crystal & space group & case & method & remark & isotropic component of the aluminum-27 hyperfine interaction [MHz] & axial part b of the aluminum-27 hyperfine interaction (A∥ = A_iso + 2b) [MHz] \\
\hline
α-Al2O3 & R-3c & C on Al's site next to a vacancy of Al, charge -1, spin 1/2, about C1 symmetry, nucleus: Al with 6 O at 1.80 to 2.05 Å, 1.94 Å from the atom with the most spin & r²SCAN on HSE06 geometries & the isotropic part lacks core polarization & -16.7 & 0.72 \\
aluminium nitride & - & C_N–V_N, charge +1, spin 1/2, about Cs symmetry, nucleus: Al with 3 N at 1.90 to 1.92 Å and 1 C at 1.99 Å, 5.98 Å from the atom with the most spin & DD-PBE0 on HSE06 geometries & the isotropic part lacks core polarization & 29.1 & 3.83 \\